Calculated properties

formula, space group, case, functional, volume [Å³ per atom]
LaMnSiN, P4/nmm, -2.4% uniaxial strain along [001], PBEsol, 15